Computed values

Calculations on the Sr3InAlSi2(1 0 0) surface (#44) (8.5-Å-thick slab) with HSE12 yield a computed energy band gap of 0.00 eV. With DFT-HSE06, we obtain for the CrRh5(10-10) surface (#189) (8.0-Å-thick slab) a computed energy band gap of 0.00 eV. Calculations on the In4SbSe3(1 0 0) surface (#139) (14.7-Å-thick slab) with DFT-HSE06 yield a computed energy band gap of 0.00 eV. Calculations on a thin (311)-oriented layer of Li2O (~14 Å thick) with DFT-PBEsol yield a computed energy band gap of 2.77 eV. With DFT-PBEsol, we obtain for Al3GaSe4TeS (#6) a computed energy band gap of 1.68 eV. With HSEsol, we obtain for the HfTiN(11-20) surface (#156) (9.3-Å-thick slab) a computed energy band gap of 0.00 eV. Calculations on a 2D sheet of Bi2SSeI2 (#6) (3 ML) with HSE06+D3 yield a computed energy band gap of 1.94 eV. With r2SCAN+SOC, we obtain for the TiAu2Zn2(0 0 1) surface (#63) (8.6-Å-thick slab) a computed energy band gap of 0.00 eV.